First-principles data

When the ($\mathrm{Ca_{Y}}$ + $\mathrm{Zr_{Y}}$) complex in cubic Y$_{2}$O$_{3}$ in Ia$\bar{3}$ (charge +1, spin 1/2, on the Y site with 6 O at a mean 2.28 Å and the Y site with 6 O at a mean 2.28 Å, about C1 symmetry, nucleus: Ca with 6 O at 2.34 to 2.50 Å, part of the defect, 2.5 Å from the atom with the most spin) is calculated with PBEsol on HSE06 geometries, the eQV_zz/h for ⁴³Ca is -4.43 MHz and the site spin magnetisation (Voronoi-cell integration) is -0.001 electrons.